Relaxed structures from a DFT study of the etch step (*F)(*O)3ZnF → the surface without it + ZnF2(g) (ZnF2 leaving; once the site has reacted with 2 HF) on bare wurtzite ZnO(10-10)

They can include metastable forms, forms that only their symmetry keeps from distorting, and reference structures, such as a clean host or a free molecule. Many lattices were held, and may come from another functional. Learned potentials proposed many of the starting structures, and made any amorphous part.

A slab (1 F, 1 H, 64 O and 64 Zn atoms), relaxed in r2SCAN+rVV10 with the first 64 atoms held:
130
Lattice="12.9027 0 0 0 10.3924 0 0 0 22.5" pbc="T T F"
O 1.611 1.972 6
O 4.837 1.972 6
O 8.062 1.972 6
O 11.288 1.972 6
O 1.611 7.168 6
O 4.837 7.168 6
O 8.062 7.168 6
O 11.288 7.168 6
Zn 1.607 0.163 6.344
Zn 4.833 0.163 6.344
Zn 8.059 0.163 6.344
Zn 11.284 0.163 6.344
Zn 1.607 5.359 6.344
Zn 4.833 5.359 6.344
Zn 8.059 5.359 6.344
Zn 11.284 5.359 6.344
Zn 3.224 2.578 6.815
Zn 6.45 2.578 6.815
Zn 9.675 2.578 6.815
Zn 12.901 2.578 6.815
Zn 3.224 7.774 6.815
Zn 6.45 7.774 6.815
Zn 9.675 7.774 6.815
Zn 12.901 7.774 6.815
O 3.22 4.541 6.964
O 6.446 4.541 6.964
O 9.671 4.541 6.964
O 12.897 4.541 6.964
O 3.22 9.737 6.964
O 6.446 9.737 6.964
O 9.671 9.737 6.964
O 12.897 9.737 6.964
O 0.003 1.941 8.765
O 3.228 1.941 8.765
O 6.454 1.941 8.765
O 9.68 1.941 8.765
O 0.003 7.137 8.765
O 3.228 7.137 8.765
O 6.454 7.137 8.765
O 9.68 7.137 8.765
Zn -0.001 5.179 8.878
Zn 3.225 5.179 8.878
Zn 6.45 5.179 8.878
Zn 9.676 5.179 8.878
Zn -0.001 10.376 8.878
Zn 3.225 10.376 8.878
Zn 6.45 10.376 8.878
Zn 9.676 10.376 8.878
Zn 1.616 2.556 9.675
Zn 4.841 2.556 9.675
Zn 8.067 2.556 9.675
Zn 11.293 2.556 9.675
Zn 1.616 7.752 9.675
Zn 4.841 7.752 9.675
Zn 8.067 7.752 9.675
Zn 11.293 7.752 9.675
O 1.612 4.53 9.758
O 4.838 4.53 9.758
O 8.064 4.53 9.758
O 11.289 4.53 9.758
O 1.612 9.726 9.758
O 4.838 9.726 9.758
O 8.064 9.726 9.758
O 11.289 9.726 9.758
O 1.617 1.939 11.556
O 4.818 1.941 11.569
O 8.07 1.933 11.567
O 11.32 1.94 11.569
Zn 4.854 5.148 11.645
Zn 8.072 5.146 11.649
Zn 11.286 5.149 11.645
Zn 1.619 5.154 11.639
O 1.621 7.135 11.564
O 4.852 7.13 11.564
O 8.074 7.127 11.56
O 11.296 7.131 11.563
Zn 1.622 10.368 11.627
Zn 4.843 10.363 11.639
Zn 11.3 10.362 11.638
Zn 8.073 10.35 11.653
Zn 6.466 7.783 12.444
Zn 9.684 7.781 12.445
Zn 0.035 2.602 12.495
Zn 3.196 2.605 12.493
Zn 6.443 2.566 12.45
Zn 9.696 2.569 12.45
O 0.003 4.564 12.55
Zn 0.006 7.755 12.451
Zn 3.239 7.752 12.451
O 6.461 4.529 12.559
O 9.68 4.531 12.562
O 3.234 4.567 12.553
O 0.02 9.721 12.557
O 3.22 9.719 12.557
O 6.45 9.743 12.567
O 9.693 9.742 12.569
Zn 3.315 0.043 14.418
Zn 12.818 0.043 14.419
O 6.447 1.939 14.372
O 9.697 1.938 14.372
O 0.026 1.969 14.367
O 3.214 1.969 14.364
O 0.015 7.129 14.381
O 3.227 7.131 14.383
O 6.468 7.13 14.354
O 9.68 7.127 14.354
Zn 0.031 5.119 14.509
Zn 3.205 5.121 14.516
Zn 6.461 5.16 14.508
Zn 9.68 5.158 14.514
Zn 6.453 10.368 14.53
Zn 9.691 10.368 14.532
Zn 8.072 2.747 14.983
Zn 4.824 2.768 14.996
Zn 11.318 2.766 15.001
Zn 1.62 7.867 15.028
Zn 4.86 7.929 14.99
Zn 11.287 7.925 14.992
Zn 8.075 7.951 14.985
O 1.618 4.513 15.337
O 4.846 4.586 15.334
O 8.069 4.559 15.336
O 11.297 4.583 15.336
O 4.826 9.742 15.336
O 11.314 9.737 15.341
O 1.617 9.756 15.3
O 8.071 9.761 15.34
Zn 1.623 2.635 15.448
H 1.619 10.375 16.117
F 1.625 1.299 16.794

A slab (2 F, 2 H, 64 O and 64 Zn atoms), relaxed in r2SCAN+rVV10 with the first 64 atoms held:
132
Lattice="12.9027 0 0 0 10.3924 0 0 0 22.5" pbc="T T F"
O 1.611 1.972 6
O 4.837 1.972 6
O 8.062 1.972 6
O 11.288 1.972 6
O 1.611 7.168 6
O 4.837 7.168 6
O 8.062 7.168 6
O 11.288 7.168 6
Zn 1.607 0.163 6.344
Zn 4.833 0.163 6.344
Zn 8.059 0.163 6.344
Zn 11.284 0.163 6.344
Zn 1.607 5.359 6.344
Zn 4.833 5.359 6.344
Zn 8.059 5.359 6.344
Zn 11.284 5.359 6.344
Zn 3.224 2.578 6.815
Zn 6.45 2.578 6.815
Zn 9.675 2.578 6.815
Zn 12.901 2.578 6.815
Zn 3.224 7.774 6.815
Zn 6.45 7.774 6.815
Zn 9.675 7.774 6.815
Zn 12.901 7.774 6.815
O 3.22 4.541 6.964
O 6.446 4.541 6.964
O 9.671 4.541 6.964
O 12.897 4.541 6.964
O 3.22 9.737 6.964
O 6.446 9.737 6.964
O 9.671 9.737 6.964
O 12.897 9.737 6.964
O 0.003 1.941 8.765
O 3.228 1.941 8.765
O 6.454 1.941 8.765
O 9.68 1.941 8.765
O 0.003 7.137 8.765
O 3.228 7.137 8.765
O 6.454 7.137 8.765
O 9.68 7.137 8.765
Zn -0.001 5.179 8.878
Zn 3.225 5.179 8.878
Zn 6.45 5.179 8.878
Zn 9.676 5.179 8.878
Zn -0.001 10.376 8.878
Zn 3.225 10.376 8.878
Zn 6.45 10.376 8.878
Zn 9.676 10.376 8.878
Zn 1.616 2.556 9.675
Zn 4.841 2.556 9.675
Zn 8.067 2.556 9.675
Zn 11.293 2.556 9.675
Zn 1.616 7.752 9.675
Zn 4.841 7.752 9.675
Zn 8.067 7.752 9.675
Zn 11.293 7.752 9.675
O 1.612 4.53 9.758
O 4.838 4.53 9.758
O 8.064 4.53 9.758
O 11.289 4.53 9.758
O 1.612 9.726 9.758
O 4.838 9.726 9.758
O 8.064 9.726 9.758
O 11.289 9.726 9.758
O 1.624 1.937 11.538
O 4.816 1.946 11.575
O 11.305 1.946 11.562
O 8.078 1.959 11.59
Zn 1.637 5.147 11.627
Zn 8.051 5.143 11.64
Zn 11.274 5.168 11.618
O 1.623 7.125 11.56
O 4.849 7.123 11.563
O 8.069 7.125 11.564
O 11.28 7.142 11.568
Zn 1.63 10.37 11.627
Zn 4.828 10.366 11.645
Zn 8.055 10.375 11.644
Zn 11.305 10.37 11.634
Zn 4.846 5.138 11.656
Zn 0.01 7.749 12.439
Zn 6.455 7.784 12.448
Zn 9.667 7.81 12.438
Zn 0.034 2.59 12.48
Zn 3.183 2.585 12.531
Zn 6.432 2.568 12.475
Zn 9.715 2.564 12.502
O 12.892 4.568 12.517
Zn 3.237 7.748 12.458
O 0.021 9.705 12.533
O 6.46 4.534 12.579
O 9.683 4.539 12.557
O 3.227 4.557 12.565
O 3.216 9.712 12.567
O 6.447 9.745 12.564
O 9.683 9.767 12.559
O 0.06 1.968 14.298
Zn 3.293 0.079 14.439
Zn 12.877 0.056 14.387
O 3.162 1.99 14.391
O 6.434 1.951 14.401
O 9.728 1.993 14.438
Zn 0.127 5.091 14.406
Zn 9.585 5.195 14.421
O 0 7.099 14.373
O 3.22 7.079 14.374
O 6.472 7.125 14.361
O 9.681 7.152 14.361
Zn 9.677 0.01 14.507
Zn 3.192 5.057 14.545
Zn 6.448 5.152 14.535
Zn 6.429 10.376 14.529
Zn 11.303 7.985 14.94
Zn 4.77 2.739 15.037
Zn 8.056 2.74 15.022
Zn 1.623 7.831 15.024
Zn 4.836 7.906 14.976
Zn 8.06 7.983 14.981
Zn 11.37 2.494 15.305
O 11.279 4.596 15.256
O 1.608 9.707 15.298
O 4.812 9.719 15.31
O 8.068 9.793 15.326
O 11.322 9.79 15.287
O 1.597 4.503 15.397
O 4.848 4.565 15.36
O 8.077 4.562 15.368
Zn 1.412 2.626 15.701
H 1.7 10.338 16.123
H 11.386 4.698 16.213
F 1.935 1.16 16.803
F 12.411 2.716 16.85

A slab (2 F, 2 H, 64 O and 64 Zn atoms), relaxed in r2SCAN+rVV10 with the first 64 atoms held:
132
Lattice="12.9027 0 0 0 10.3924 0 0 0 22.5" pbc="T T F"
O 1.611 1.972 6
O 4.837 1.972 6
O 8.062 1.972 6
O 11.288 1.972 6
O 1.611 7.168 6
O 4.837 7.168 6
O 8.062 7.168 6
O 11.288 7.168 6
Zn 1.607 0.163 6.344
Zn 4.833 0.163 6.344
Zn 8.059 0.163 6.344
Zn 11.284 0.163 6.344
Zn 1.607 5.359 6.344
Zn 4.833 5.359 6.344
Zn 8.059 5.359 6.344
Zn 11.284 5.359 6.344
Zn 3.224 2.578 6.815
Zn 6.45 2.578 6.815
Zn 9.675 2.578 6.815
Zn 12.901 2.578 6.815
Zn 3.224 7.774 6.815
Zn 6.45 7.774 6.815
Zn 9.675 7.774 6.815
Zn 12.901 7.774 6.815
O 3.22 4.541 6.964
O 6.446 4.541 6.964
O 9.671 4.541 6.964
O 12.897 4.541 6.964
O 3.22 9.737 6.964
O 6.446 9.737 6.964
O 9.671 9.737 6.964
O 12.897 9.737 6.964
O 0.003 1.941 8.765
O 3.228 1.941 8.765
O 6.454 1.941 8.765
O 9.68 1.941 8.765
O 0.003 7.137 8.765
O 3.228 7.137 8.765
O 6.454 7.137 8.765
O 9.68 7.137 8.765
Zn -0.001 5.179 8.878
Zn 3.225 5.179 8.878
Zn 6.45 5.179 8.878
Zn 9.676 5.179 8.878
Zn -0.001 10.376 8.878
Zn 3.225 10.376 8.878
Zn 6.45 10.376 8.878
Zn 9.676 10.376 8.878
Zn 1.616 2.556 9.675
Zn 4.841 2.556 9.675
Zn 8.067 2.556 9.675
Zn 11.293 2.556 9.675
Zn 1.616 7.752 9.675
Zn 4.841 7.752 9.675
Zn 8.067 7.752 9.675
Zn 11.293 7.752 9.675
O 1.612 4.53 9.758
O 4.838 4.53 9.758
O 8.064 4.53 9.758
O 11.289 4.53 9.758
O 1.612 9.726 9.758
O 4.838 9.726 9.758
O 8.064 9.726 9.758
O 11.289 9.726 9.758
O 1.628 1.933 11.532
O 11.299 1.936 11.556
O 4.831 1.954 11.579
O 8.097 1.953 11.598
Zn 4.853 5.15 11.638
Zn 11.263 5.138 11.638
Zn 1.628 5.181 11.607
O 4.842 7.131 11.567
O 8.062 7.118 11.557
O 11.278 7.121 11.564
O 1.624 7.151 11.567
Zn 1.608 10.367 11.63
Zn 4.844 10.372 11.638
Zn 11.29 10.362 11.64
Zn 8.058 5.133 11.654
Zn 8.078 10.37 11.652
Zn 3.241 7.783 12.447
Zn 6.464 7.778 12.449
Zn 9.664 7.789 12.446
Zn 12.889 7.757 12.435
Zn 0.025 2.579 12.459
Zn 3.191 2.59 12.489
Zn 6.461 2.572 12.478
O 9.669 4.515 12.55
O 0.024 4.557 12.505
Zn 9.735 2.548 12.559
O 6.439 4.538 12.578
O 3.215 4.569 12.555
O 0.011 9.709 12.551
O 3.218 9.741 12.565
O 6.452 9.741 12.557
O 9.687 9.75 12.582
O 0.038 1.957 14.274
O 9.645 7.109 14.339
Zn 3.3 0.123 14.422
Zn 12.772 0.057 14.417
O 3.147 2.05 14.371
O 6.446 1.953 14.404
Zn 3.266 5.118 14.446
Zn 12.83 5.096 14.384
O 0.035 7.09 14.36
O 3.212 7.105 14.384
O 6.442 7.12 14.364
O 9.793 1.963 14.494
Zn 6.432 5.142 14.54
Zn 9.645 5.123 14.498
Zn 6.454 10.377 14.514
Zn 9.709 10.383 14.559
Zn 4.8 2.726 15.045
Zn 8.112 2.706 15.025
Zn 11.276 7.85 14.979
Zn 1.612 7.918 14.96
Zn 4.841 7.951 14.97
Zn 8.059 7.956 14.977
O 8.041 4.531 15.337
O 11.275 4.628 15.296
O 11.315 9.662 15.328
O 1.595 9.769 15.279
O 4.81 9.762 15.292
O 8.068 9.767 15.326
Zn 11.428 2.725 15.382
O 1.597 4.476 15.38
O 4.81 4.559 15.383
Zn 1.459 2.394 15.606
H 1.79 10.316 16.133
H 1.512 4.785 16.293
F 2.261 1.12 16.804
F 12.72 2.566 16.817

A slab (2 F, 2 H, 64 O and 64 Zn atoms), relaxed in r2SCAN+rVV10 with the first 64 atoms held:
132
Lattice="12.9027 0 0 0 10.3924 0 0 0 25" pbc="T T F"
O 1.611 1.972 6
O 4.837 1.972 6
O 8.062 1.972 6
O 11.288 1.972 6
O 1.611 7.168 6
O 4.837 7.168 6
O 8.062 7.168 6
O 11.288 7.168 6
Zn 1.607 0.163 6.344
Zn 4.833 0.163 6.344
Zn 8.059 0.163 6.344
Zn 11.284 0.163 6.344
Zn 1.607 5.359 6.344
Zn 4.833 5.359 6.344
Zn 8.059 5.359 6.344
Zn 11.284 5.359 6.344
Zn 3.224 2.578 6.815
Zn 6.45 2.578 6.815
Zn 9.675 2.578 6.815
Zn 12.901 2.578 6.815
Zn 3.224 7.774 6.815
Zn 6.45 7.774 6.815
Zn 9.675 7.774 6.815
Zn 12.901 7.774 6.815
O 3.22 4.541 6.964
O 6.446 4.541 6.964
O 9.671 4.541 6.964
O 12.897 4.541 6.964
O 3.22 9.737 6.964
O 6.446 9.737 6.964
O 9.671 9.737 6.964
O 12.897 9.737 6.964
O 0.003 1.941 8.765
O 3.228 1.941 8.765
O 6.454 1.941 8.765
O 9.68 1.941 8.765
O 0.003 7.137 8.765
O 3.228 7.137 8.765
O 6.454 7.137 8.765
O 9.68 7.137 8.765
Zn -0.001 5.179 8.878
Zn 3.225 5.179 8.878
Zn 6.45 5.179 8.878
Zn 9.676 5.179 8.878
Zn -0.001 10.376 8.878
Zn 3.225 10.376 8.878
Zn 6.45 10.376 8.878
Zn 9.676 10.376 8.878
Zn 1.616 2.556 9.675
Zn 4.841 2.556 9.675
Zn 8.067 2.556 9.675
Zn 11.293 2.556 9.675
Zn 1.616 7.752 9.675
Zn 4.841 7.752 9.675
Zn 8.067 7.752 9.675
Zn 11.293 7.752 9.675
O 1.612 4.53 9.758
O 4.838 4.53 9.758
O 8.064 4.53 9.758
O 11.289 4.53 9.758
O 1.612 9.726 9.758
O 4.838 9.726 9.758
O 8.064 9.726 9.758
O 11.289 9.726 9.758
O 1.625 1.936 11.539
O 4.815 1.944 11.575
O 11.306 1.944 11.562
O 8.078 1.959 11.591
Zn 1.637 5.145 11.631
Zn 8.051 5.142 11.639
Zn 11.276 5.166 11.621
O 1.623 7.123 11.561
O 4.847 7.122 11.563
O 8.068 7.124 11.563
O 11.281 7.14 11.567
Zn 1.629 10.368 11.63
Zn 4.825 10.364 11.643
Zn 8.053 10.374 11.643
Zn 11.305 10.368 11.636
Zn 4.846 5.136 11.654
Zn 0.01 7.747 12.437
Zn 6.454 7.782 12.445
Zn 9.668 7.809 12.434
Zn 0.034 2.587 12.48
Zn 3.183 2.583 12.534
Zn 6.431 2.564 12.476
Zn 9.716 2.564 12.5
O 12.893 4.565 12.521
Zn 3.237 7.746 12.462
O 0.02 9.703 12.536
O 6.46 4.531 12.577
O 9.683 4.538 12.557
O 3.228 4.554 12.568
O 3.216 9.711 12.571
O 6.445 9.744 12.562
O 9.681 9.765 12.558
O 0.061 1.968 14.3
Zn 3.295 0.076 14.444
Zn 12.878 0.056 14.391
O 6.437 1.947 14.402
O 3.163 1.987 14.394
O 9.732 1.991 14.437
Zn 0.129 5.088 14.409
Zn 9.587 5.193 14.422
O 0 7.097 14.372
O 3.221 7.075 14.377
O 6.474 7.122 14.358
O 9.686 7.151 14.358
Zn 9.679 0.007 14.505
Zn 3.192 5.054 14.549
Zn 6.451 5.149 14.532
Zn 6.429 10.372 14.529
Zn 11.305 7.984 14.943
Zn 4.774 2.736 15.035
Zn 8.06 2.736 15.019
Zn 1.623 7.827 15.023
Zn 4.839 7.901 14.976
Zn 8.064 7.981 14.975
Zn 11.371 2.493 15.308
O 11.28 4.594 15.26
O 1.608 9.703 15.3
O 4.814 9.713 15.312
O 8.07 9.789 15.323
O 11.323 9.79 15.29
O 1.598 4.502 15.404
O 4.851 4.562 15.358
O 8.079 4.558 15.364
Zn 1.413 2.624 15.705
H 1.701 10.333 16.126
H 11.386 4.698 16.217
F 1.943 1.156 16.802
F 12.413 2.711 16.852

A slab (2 F, 2 H, 64 O and 64 Zn atoms), relaxed in r2SCAN+rVV10 with the first 64 atoms held:
132
Lattice="12.9027 0 0 0 10.3924 0 0 0 25" pbc="T T F"
O 1.611 1.972 6
O 4.837 1.972 6
O 8.062 1.972 6
O 11.288 1.972 6
O 1.611 7.168 6
O 4.837 7.168 6
O 8.062 7.168 6
O 11.288 7.168 6
Zn 1.607 0.163 6.344
Zn 4.833 0.163 6.344
Zn 8.059 0.163 6.344
Zn 11.284 0.163 6.344
Zn 1.607 5.359 6.344
Zn 4.833 5.359 6.344
Zn 8.059 5.359 6.344
Zn 11.284 5.359 6.344
Zn 3.224 2.578 6.815
Zn 6.45 2.578 6.815
Zn 9.675 2.578 6.815
Zn 12.901 2.578 6.815
Zn 3.224 7.774 6.815
Zn 6.45 7.774 6.815
Zn 9.675 7.774 6.815
Zn 12.901 7.774 6.815
O 3.22 4.541 6.964
O 6.446 4.541 6.964
O 9.671 4.541 6.964
O 12.897 4.541 6.964
O 3.22 9.737 6.964
O 6.446 9.737 6.964
O 9.671 9.737 6.964
O 12.897 9.737 6.964
O 0.003 1.941 8.765
O 3.228 1.941 8.765
O 6.454 1.941 8.765
O 9.68 1.941 8.765
O 0.003 7.137 8.765
O 3.228 7.137 8.765
O 6.454 7.137 8.765
O 9.68 7.137 8.765
Zn -0.001 5.179 8.878
Zn 3.225 5.179 8.878
Zn 6.45 5.179 8.878
Zn 9.676 5.179 8.878
Zn -0.001 10.376 8.878
Zn 3.225 10.376 8.878
Zn 6.45 10.376 8.878
Zn 9.676 10.376 8.878
Zn 1.616 2.556 9.675
Zn 4.841 2.556 9.675
Zn 8.067 2.556 9.675
Zn 11.293 2.556 9.675
Zn 1.616 7.752 9.675
Zn 4.841 7.752 9.675
Zn 8.067 7.752 9.675
Zn 11.293 7.752 9.675
O 1.612 4.53 9.758
O 4.838 4.53 9.758
O 8.064 4.53 9.758
O 11.289 4.53 9.758
O 1.612 9.726 9.758
O 4.838 9.726 9.758
O 8.064 9.726 9.758
O 11.289 9.726 9.758
O 1.618 1.93 11.514
O 4.839 1.935 11.564
O 11.287 1.945 11.571
O 8.056 1.968 11.629
Zn 8.05 5.126 11.647
Zn 1.629 5.152 11.624
Zn 11.257 5.17 11.611
O 1.611 7.131 11.565
O 4.866 7.118 11.554
O 8.07 7.116 11.564
O 11.267 7.145 11.564
Zn 1.638 10.373 11.627
Zn 4.837 10.362 11.644
Zn 11.299 10.371 11.637
Zn 4.867 5.131 11.651
Zn 8.047 10.384 11.651
Zn 3.251 7.737 12.431
Zn 9.656 7.808 12.443
Zn 12.893 7.762 12.422
Zn 0.037 2.583 12.453
Zn 3.203 2.595 12.479
Zn 9.704 2.556 12.542
O 3.229 4.563 12.527
O 12.876 4.56 12.492
Zn 6.462 7.775 12.458
O 0.025 9.716 12.55
Zn 6.394 2.55 12.581
O 6.466 4.519 12.581
O 9.688 4.535 12.574
O 3.217 9.695 12.562
O 6.446 9.741 12.587
O 9.682 9.767 12.578
O 3.1 1.946 14.272
O 0.132 1.982 14.279
O 3.262 7.082 14.34
Zn 3.323 0.071 14.415
Zn 12.897 0.08 14.385
Zn 0.083 5.09 14.362
Zn 9.593 5.169 14.442
O 6.479 7.085 14.362
O 9.688 7.136 14.373
O 12.837 7.108 14.355
Zn 9.679 0.034 14.524
O 6.336 1.969 14.521
O 9.76 2.016 14.504
Zn 3.241 5.046 14.5
Zn 6.435 5.085 14.549
Zn 6.417 0.007 14.555
Zn 11.267 8.037 14.94
Zn 1.615 7.686 14.951
Zn 4.867 7.898 14.977
Zn 8.051 7.968 14.968
Zn 8.021 2.698 15.056
Zn 11.471 2.469 15.343
O 4.838 4.512 15.342
O 11.293 4.532 15.318
O 1.594 4.63 15.339
O 1.621 9.621 15.338
O 4.8 9.706 15.339
O 8.071 9.779 15.317
O 11.347 9.836 15.313
Zn 4.573 2.636 15.412
O 8.086 4.534 15.375
Zn 1.594 2.702 15.604
H 11.399 4.763 16.25
H 1.645 9.891 16.267
F 3.158 2.244 16.787
F 12.739 2.46 16.794

A slab (2 F, 2 H, 64 O and 64 Zn atoms), relaxed in r2SCAN+rVV10 with the first 64 atoms held:
132
Lattice="12.9027 0 0 0 10.3924 0 0 0 25" pbc="T T F"
O 1.611 1.972 6
O 4.837 1.972 6
O 8.062 1.972 6
O 11.288 1.972 6
O 1.611 7.168 6
O 4.837 7.168 6
O 8.062 7.168 6
O 11.288 7.168 6
Zn 1.607 0.163 6.344
Zn 4.833 0.163 6.344
Zn 8.059 0.163 6.344
Zn 11.284 0.163 6.344
Zn 1.607 5.359 6.344
Zn 4.833 5.359 6.344
Zn 8.059 5.359 6.344
Zn 11.284 5.359 6.344
Zn 3.224 2.578 6.815
Zn 6.45 2.578 6.815
Zn 9.675 2.578 6.815
Zn 12.901 2.578 6.815
Zn 3.224 7.774 6.815
Zn 6.45 7.774 6.815
Zn 9.675 7.774 6.815
Zn 12.901 7.774 6.815
O 3.22 4.541 6.964
O 6.446 4.541 6.964
O 9.671 4.541 6.964
O 12.897 4.541 6.964
O 3.22 9.737 6.964
O 6.446 9.737 6.964
O 9.671 9.737 6.964
O 12.897 9.737 6.964
O 0.003 1.941 8.765
O 3.228 1.941 8.765
O 6.454 1.941 8.765
O 9.68 1.941 8.765
O 0.003 7.137 8.765
O 3.228 7.137 8.765
O 6.454 7.137 8.765
O 9.68 7.137 8.765
Zn -0.001 5.179 8.878
Zn 3.225 5.179 8.878
Zn 6.45 5.179 8.878
Zn 9.676 5.179 8.878
Zn -0.001 10.376 8.878
Zn 3.225 10.376 8.878
Zn 6.45 10.376 8.878
Zn 9.676 10.376 8.878
Zn 1.616 2.556 9.675
Zn 4.841 2.556 9.675
Zn 8.067 2.556 9.675
Zn 11.293 2.556 9.675
Zn 1.616 7.752 9.675
Zn 4.841 7.752 9.675
Zn 8.067 7.752 9.675
Zn 11.293 7.752 9.675
O 1.612 4.53 9.758
O 4.838 4.53 9.758
O 8.064 4.53 9.758
O 11.289 4.53 9.758
O 1.612 9.726 9.758
O 4.838 9.726 9.758
O 8.064 9.726 9.758
O 11.289 9.726 9.758
O 1.63 1.929 11.532
O 4.819 1.948 11.558
O 8.052 1.943 11.572
O 11.299 1.949 11.567
Zn 1.641 5.149 11.625
Zn 8.047 5.148 11.646
Zn 11.275 5.174 11.615
O 1.613 7.12 11.556
O 4.846 7.109 11.555
O 8.076 7.128 11.571
O 11.298 7.144 11.566
Zn 1.636 10.359 11.628
Zn 4.825 10.371 11.645
Zn 11.302 10.367 11.64
Zn 4.827 5.128 11.659
Zn 8.045 10.355 11.65
Zn 9.676 2.57 12.443
Zn 6.445 7.775 12.445
Zn 9.687 7.799 12.446
Zn 0.059 2.534 12.496
Zn 6.419 2.56 12.48
O 12.893 4.523 12.503
Zn 3.227 7.744 12.463
Zn 0.024 7.78 12.466
Zn 3.185 2.554 12.55
O 3.209 4.541 12.602
O 6.453 4.532 12.586
O 9.69 4.546 12.581
O 0.023 9.74 12.557
O 3.22 9.704 12.56
O 6.436 9.739 12.578
O 9.681 9.759 12.564
O 3.249 1.905 14.348
O 0.05 2 14.35
Zn 0.088 5.089 14.325
O 3.271 7.113 14.34
O 12.859 7.109 14.344
Zn 3.308 0.025 14.44
Zn 0.021 0.094 14.42
O 6.44 1.95 14.399
O 9.633 1.985 14.386
O 6.48 7.125 14.359
O 9.718 7.164 14.381
Zn 9.668 0 14.513
Zn 3.254 5.1 14.54
Zn 6.441 5.16 14.538
Zn 9.613 5.218 14.453
Zn 6.427 10.38 14.544
Zn 11.329 2.578 14.951
Zn 4.754 2.733 15.024
Zn 8.015 2.79 15.024
Zn 4.856 7.932 14.989
Zn 8.075 7.963 14.985
Zn 11.33 8.046 14.964
Zn 1.636 7.595 15.228
O 11.296 4.51 15.33
O 1.624 9.621 15.301
O 8.067 9.772 15.335
O 11.334 9.853 15.314
O 4.86 4.548 15.4
O 8.087 4.603 15.384
O 4.827 9.731 15.383
O 1.586 5.016 15.487
H 1.619 9.855 16.239
H 11.421 4.711 16.297
Zn 0.838 5.531 17.085
F 1.421 7.357 17.19
F 12.12 5.039 17.742

A slab (2 F, 2 H, 64 O and 64 Zn atoms), relaxed in r2SCAN+rVV10 with the first 64 atoms held:
132
Lattice="12.9027 0 0 0 10.3924 0 0 0 25" pbc="T T F"
O 1.611 1.972 6
O 4.837 1.972 6
O 8.062 1.972 6
O 11.288 1.972 6
O 1.611 7.168 6
O 4.837 7.168 6
O 8.062 7.168 6
O 11.288 7.168 6
Zn 1.607 0.163 6.344
Zn 4.833 0.163 6.344
Zn 8.059 0.163 6.344
Zn 11.284 0.163 6.344
Zn 1.607 5.359 6.344
Zn 4.833 5.359 6.344
Zn 8.059 5.359 6.344
Zn 11.284 5.359 6.344
Zn 3.224 2.578 6.815
Zn 6.45 2.578 6.815
Zn 9.675 2.578 6.815
Zn 12.901 2.578 6.815
Zn 3.224 7.774 6.815
Zn 6.45 7.774 6.815
Zn 9.675 7.774 6.815
Zn 12.901 7.774 6.815
O 3.22 4.541 6.964
O 6.446 4.541 6.964
O 9.671 4.541 6.964
O 12.897 4.541 6.964
O 3.22 9.737 6.964
O 6.446 9.737 6.964
O 9.671 9.737 6.964
O 12.897 9.737 6.964
O 0.003 1.941 8.765
O 3.228 1.941 8.765
O 6.454 1.941 8.765
O 9.68 1.941 8.765
O 0.003 7.137 8.765
O 3.228 7.137 8.765
O 6.454 7.137 8.765
O 9.68 7.137 8.765
Zn -0.001 5.179 8.878
Zn 3.225 5.179 8.878
Zn 6.45 5.179 8.878
Zn 9.676 5.179 8.878
Zn -0.001 10.376 8.878
Zn 3.225 10.376 8.878
Zn 6.45 10.376 8.878
Zn 9.676 10.376 8.878
Zn 1.616 2.556 9.675
Zn 4.841 2.556 9.675
Zn 8.067 2.556 9.675
Zn 11.293 2.556 9.675
Zn 1.616 7.752 9.675
Zn 4.841 7.752 9.675
Zn 8.067 7.752 9.675
Zn 11.293 7.752 9.675
O 1.612 4.53 9.758
O 4.838 4.53 9.758
O 8.064 4.53 9.758
O 11.289 4.53 9.758
O 1.612 9.726 9.758
O 4.838 9.726 9.758
O 8.064 9.726 9.758
O 11.289 9.726 9.758
O 1.634 1.929 11.533
O 8.044 1.935 11.571
O 11.294 1.938 11.557
O 4.814 1.951 11.557
Zn 1.643 5.169 11.613
Zn 8.034 5.153 11.637
Zn 11.268 5.176 11.61
O 1.61 7.136 11.558
O 4.866 7.106 11.554
O 8.105 7.132 11.582
O 11.303 7.141 11.573
Zn 1.641 10.357 11.633
Zn 4.833 10.373 11.641
Zn 11.304 10.356 11.637
Zn 4.815 5.125 11.672
Zn 8.055 10.346 11.653
Zn 9.674 2.533 12.446
Zn 3.244 7.737 12.442
Zn 6.469 7.776 12.444
Zn 0.051 2.526 12.48
Zn 3.183 2.587 12.538
Zn 6.417 2.554 12.481
O 9.678 4.514 12.542
O 12.895 4.52 12.48
Zn 0.01 7.78 12.495
Zn 9.716 7.803 12.496
O 6.447 4.528 12.588
O 3.189 4.572 12.636
O 0.026 9.74 12.553
O 3.228 9.701 12.562
O 6.44 9.738 12.575
O 9.686 9.762 12.571
O 3.268 1.969 14.342
O 12.895 1.992 14.329
Zn 0.148 5.075 14.285
O 3.262 7.099 14.332
Zn 3.372 0.1 14.41
Zn 12.815 0.086 14.411
O 6.426 1.945 14.404
O 9.639 1.936 14.394
Zn 9.543 5.226 14.371
O 0.066 7.117 14.372
O 6.503 7.123 14.359
O 9.749 7.154 14.416
Zn 6.426 5.16 14.539
Zn 9.717 10.323 14.541
Zn 6.44 10.369 14.544
Zn 3.154 5.096 14.616
Zn 11.303 2.619 14.954
Zn 4.774 2.791 15.026
Zn 8.025 2.751 15.013
Zn 4.864 7.9 14.978
Zn 8.101 7.957 14.997
Zn 1.707 7.901 15.076
O 11.268 4.552 15.242
Zn 11.383 7.833 15.302
O 11.341 9.71 15.345
O 1.635 9.836 15.264
O 8.074 9.769 15.343
O 4.825 4.606 15.409
O 8.074 4.569 15.364
O 4.83 9.706 15.357
O 1.497 4.833 15.608
H 11.282 4.981 16.117
H 1.641 10.035 16.209
Zn 0.754 6.042 16.764
F 11.822 6.558 16.937
F 1.69 7.645 17.092
